With DD-PBE0 on HSE06 geometries, we obtain for the Si–O complex (Si_La–O_i) in hexagonal lanthanum sesquioxide (space group P-3m1) (charge +2, spin 1/2, about Cs symmetry, nucleus: La with 7 O at 2.34 to 2.77 Å, 4.77 Å from the atom with the most spin) (remark: the isotropic part lacks core polarization) a ¹³⁹La Fermi contact hyperfine coupling of 4.48 MHz and an axial component T of the ¹³⁹La A-tensor (A∥ = a_iso + 2T) of 0.79 MHz.